RPA, on RPBE's structures gives V2NbC (010) [Cmcm, No. 63] a CO adsorption energy (RPA) of -2.93 eV.
r²SCAN+rVV10 gives orthorhombic BiSbSe3 (100) [Pnma, No. 62] an E_vac − E_VBM of 5.47 eV.
r2SCAN predicts that AlZnHf [Imma, No. 74] (remark: the magnetic order is undecided) has a maximum on-site magnetic moment of 0.20 μB, a μ_0M of 0.00 T, a modulus of the electron spin polarization P(E_F) of 0.00 % and an E(lowest non-FM order) − E(FM) of -3 meV per magnetic atom.
r²SCAN+D4 predicts that 4H(a)-TaSe2 (remark: the magnetic order is undecided) has a maximum on-site magnetic moment of 0.41 μB, a μ_0M of 0.14 T, a modulus of the electron spin polarization P(E_F) of 38 % and an E(lowest non-FM order) − E(FM) of 1 meV per magnetic atom.
GW (G₀W₀@r²SCAN) predicts that Sr2Al6O11 [Pnnm] (start: r²SCAN) has a calculated band gap of 7.32 eV.
optB86b-vdW predicts that orthorhombic GeS [Pnma] has a net magnetization of 0.00 μB per atom.
r2SCAN gives Cd2Ag [Fm-3m, No. 225] an enthalpy of formation of 0.05 eV per atom.
r2SCAN gives Mn2LaRa3O8 [Amm2, No. 38] (remark: the magnetic order is undecided) a maximum on-site magnetic moment of 3.00 μB, a μ_0M of 0.38 T, a modulus of the electron spin polarization P(E_F) of 100 % and an E(lowest non-FM order) − E(FM) of 1 meV per magnetic atom.
the study of doping limits (r²SCAN+rVV10, against HSE06's band edges) gives NaTe [Pbcn] an E_CBM − E_pin for n-type doping of 0.05 eV and a p-type pinning energy relative to the VBM of 0.13 eV.
r2SCAN gives AgPd6Nb (201) [Cmmm, No. 65] an E_surf of 1.69 J m⁻².
r2SCAN gives ScMnPt2 [Pmmm] an enthalpy of formation of -1.02 eV per atom.
r2SCAN predicts that HfSc2N2 [R-3m, No. 166] has a volume of 14.2 A^3/atom.